With RPBE//rev-vdW-DF2, we obtain for the reaction CH3OH* → CH3* + OH* on Ir(111) precovered with 2.5 Me-amd per nm² (1.61 nm² cell, Me-amd: N,N'-dimethylacetamidinate) (remark: not checked against measurements) a reaction energy E_rxn, non-interacting separate adsorbates of 0.38 eV.
Calculations on the reaction Si-C + HCl → Si-Cl + H-C of one molecule with one Si-C bond in amorphous Si-O-C network in which 9% of the atoms are C and none are H (model stoichiometry Si42C10O64) (at one bond of length 1.97 Å chosen for a low saddle-point energy, nearest neighbours 2 O and 2 C for the attacked Si and 4 Si for the leaving C (at 84°, 104° and 129° relative to the bond)) with r2SCAN on r2SCAN+rVV10 geometries (remark: the same calculation in r2SCAN+rVV10 missed its lab check on reaction energies; the glass is a bond-switching model) yield a ΔE_r with respect to the isolated gas molecule and the empty glass host (exothermic if < 0) of 0.53 eV.
With r2SCAN+rVV10//rev-vdW-DF2, we obtain for the reaction SiI* + H* → HI* + Si* on Mo/Si-terminated tetragonal MoSi2(110) (remark: not checked against measurements) a reaction energy E_rxn, non-interacting separate adsorbates of 0.80 eV.
Calculations on the reaction Br* + H* → HBr(g) (recombinative desorption) at the two atoms of one dimer (Ge-Br and Sn-H) on otherwise hydrogen-covered germanium (001)-(2×1) surface (2.56 nm² supercell) with r2SCAN+rVV10 (remark: not checked against measurements) yield a reaction energy including product desorption of 1.92 eV, a reaction energy ΔE before by-product desorption, products adsorbed of 1.56 eV and a desorption energy of the gaseous product of 0.36 eV.
With rev-vdW-DF2 on r2SCAN+rVV10 geometries, we obtain for the reaction Si-C + H2 → Si-H + H-C of one molecule with one Si-C bond in hydrogenated amorphous silicon carbon nitride (SiCN:H) with 21 at.% H (model composition Si46N32C26H28) (mean of representative bonds, n = 3) (remark: the same calculation in r2SCAN+rVV10 missed its lab check on reaction energies; the glass is a bond-switching model; this glass's gap and easiest reactions may be those of defects) a ΔE_r with respect to the isolated gas molecule and the empty glass host (exothermic if < 0) of 1.66 eV.
Calculations on the reaction CO* → C* + O* on Si-terminated TaSi2(10-12) precovered with 5.9 O per nm² (supercell area of 1.53 nm²) with r2SCAN+rVV10//rev-vdW-DF2 (remark: not checked against measurements; the surface itself rearranges) yield a reaction energy E_rxn, non-interacting separate adsorbates of -1.88 eV.
With optB88-vdW//rev-vdW-DF2, we obtain for the reaction NH* + O* → OH* + N* on Sc/Si-terminated ScSi(010) (axes c < a < b) (remark: not checked against measurements) a reaction energy E_rxn, non-interacting separate adsorbates of 0.13 eV.
Calculations on the reaction PH2* → PH* + H* on Co/Si-terminated CoSi2(110) with r2SCAN+rVV10//rev-vdW-DF2 (remark: not checked against measurements) yield a reaction energy E_rxn, non-interacting separate adsorbates of -0.11 eV.
With RPBE//rev-vdW-DF2, we obtain for the reaction Ti(N(CH3)2)3(Cp)* → Ti(N(CH3)2)2(Cp)* + N(CH3)2* on Si-terminated TiSi(210) (axes b < c < a) (remark: this method puts whole depositions too far uphill) a reaction energy E_rxn, non-interacting separate adsorbates of -0.40 eV.
With optB88-vdW//rev-vdW-DF2, we obtain for the reaction Co(tmeda)Cl* → CoCl* + tmeda* on Co(0001) (tmeda: tetramethylethylenediamine) (remark: this method puts whole depositions too far uphill; a pose with a barely broken bond is lower) a reaction energy E_rxn, non-interacting separate adsorbates of 0.47 eV.
With optB88-vdW//rev-vdW-DF2, we obtain for the elementary step CH3CH2OH* → CH2CH2OH* + H* on N(CH3)2-covered Mo(110) with 4.5 preadsorbed N(CH3)2 per nm² (supercell area of 1.12 nm²) (remark: not checked against measurements; the layer rearranges into a higher form than its reference, and a lower one may exist) a reaction energy E_rxn, non-interacting separate adsorbates of -0.01 eV.
With r2SCAN+rVV10//rev-vdW-DF2, we obtain for the decomposition of surface-bound CH3CH2I to surface-bound CH3CHI and H on Ru(0001) with 11.8 coadsorbed F atoms per nm² (supercell area of 1.02 nm²) (remark: not checked against measurements) a reaction energy E_rxn, non-interacting separate adsorbates of 1.49 eV.
Calculations on conversion of the ring species cyclo[CH2CH2CH2CH2CH2]* to cyclo[CH2CH2CH2CH2CH]* with release of H* onto Si/Ti-terminated Ti5Si3(0001) with rev-vdW-DF2 (remark: not checked against measurements; the program warned about an electronic state) yield a reaction energy E_rxn, non-interacting separate adsorbates of -2.00 eV.
With RPBE//rev-vdW-DF2, we obtain for the reaction SiH2Cl2* → SiHCl2* + H* on Ni/Si-terminated NiSi(111) precovered with 1.3 iPr-amd per nm² (1.54 nm² cell, iPr-amd: N,N'-diisopropylacetamidinate) (remark: not checked against measurements) a reaction energy E_rxn, non-interacting separate adsorbates of -0.60 eV.
With optB88-vdW//rev-vdW-DF2, we obtain for the reaction Mo((CH3)3CN)2(HN(CH3)2)(NH)* → Mo((CH3)3CN)2(NH)* + HN(CH3)2* on Mo/N-terminated β-Mo2N(001) (remark: this method puts whole depositions too far uphill) a reaction energy E_rxn, non-interacting separate adsorbates of -0.75 eV.
With optB88-vdW//rev-vdW-DF2, we obtain for the reaction Ti(N(CH3)2)2Cl* → Ti(N(CH3)2)2* + Cl* on Si/Ti-terminated C54-TiSi2(131) (axes a < b < c) (remark: this method puts whole depositions too far uphill) a reaction energy E_rxn, non-interacting separate adsorbates of 0.06 eV.
With RPBE//r2SCAN+rVV10, we obtain for the reaction H* + H* → H2(g) (recombinative desorption) at two bonded surface atoms (In-H and As-H) on otherwise clean InAs(110) surface (1.57 nm² supercell) (remark: not checked against measurements) a reaction energy including product desorption of -0.37 eV, a reaction energy ΔE before by-product desorption, products adsorbed of -0.32 eV and a desorption energy of the gaseous product of -0.05 eV.
Calculations on the reaction Ta-O + CH3OH → Ta-OCH3 + H-O of one molecule with one Ta-O bond in a-Ta2O5 (attack at the Ta of one TaO6 unit, 1.84 Å bond taken as typical, leaving O shared by 2 Ta with a bridging angle of 145°) with r2SCAN on r2SCAN+rVV10 geometries (remark: the same calculation in r2SCAN+rVV10 missed its lab check on reaction energies; a learned potential made the glass; other bonds change too; the search is unsure in glasses with a metal; the attacked bond doesn't fully break; includes a lasting rearrangement of the glass) yield a ΔE_r with respect to the isolated gas molecule and the empty glass host (exothermic if < 0) of 1.40 eV.
Calculations on the reaction Si2H6* → 2 SiH3* on Si-terminated MnP-type RhSi(011) (axes b < a < c) precovered with 4.4 CH2CHCH2 per nm² (supercell area of 1.58 nm²) with optB88-vdW//rev-vdW-DF2 (remark: not checked against measurements; an adsorbed state may be short-lived) yield a reaction energy E_rxn, non-interacting separate adsorbates of -0.83 eV.
With r2SCAN+rVV10//rev-vdW-DF2, we obtain for the reaction Al(N(CH3)2)(dmap)* → Al(N(CH3)2)* + dmap* on Al/Cu-terminated η2-CuAl(001) (axes b < c < a) (dmap: 1-dimethylamino-2-propoxide) (remark: this method puts whole depositions too far uphill) a reaction energy E_rxn, non-interacting separate adsorbates of 0.54 eV.
With RPBE//r2SCAN+rVV10, we obtain for the reaction In(CH3)2* → InCH3* + CH3* (decomposition of an adsorbed fragment; the group's CH3 moves to a surface Ge atom that is three or more bonds from its site, and its In atom bonds to a surface Ge atom that is two bonds from its site) at the two atoms of one dimer (Ge-In(CH3)2 and Ge-CH3) on otherwise clean Si(001)-2×1, with its top layer of Ge (2.36 nm² cell) (remark: not checked against measurements) a reaction energy for forming the product at the most favourable site found of -1.01 eV.
With r2SCAN+rVV10, we obtain for the etch step (*Si)2(*SiCl)SiCl → the surface without it + SiCl2(g) (SiCl2 leaving, with its neighbour's Cl; doped with P; P in place of a subsurface Si, two bonds from the site) on Si(100)-(2×1), with one Cl on each dimer atom (1.18 nm² cell) (remark: this method missed its lab check on desorption; a state is metallic, and so sensitive to the k-mesh; for the first to leave a perfect terrace; for very heavy doping, and the dopant's effect is uncertain by about 0.1 eV) an energy change on reaction to the separated products of 4.89 eV.
Calculations on the etch step (*Ge)2(*GeH)GeF + F2(g) → (*Ge)2GeF2 + *GeHF (F2 breaking the Ge-Ge dimer bond) on Ge(100)-(2×1):H with one H per dimer atom (cell area 1.28 nm²) with RPBE//r2SCAN+rVV10 (remark: not checked against measurements) yield an E(product) − E(separated reactants) of -5.65 eV.
Calculations on the reaction In(CH3)2* → InCH3* + CH3* (decomposition of an adsorbed fragment; the group's CH3 moves to a surface Ga atom that is three or more bonds from its site, and its In atom bonds to a surface Ga atom that is three or more bonds from its site) at two bonded surface atoms (Ga-CH3 and P-In(CH3)2) on otherwise clean GaP(110) surface (1.25 nm² supercell) with RPBE//r2SCAN+rVV10 (remark: not checked against measurements) yield an E_rxn of 0.28 eV and a reaction energy for forming the product at the most favourable site found of -0.79 eV.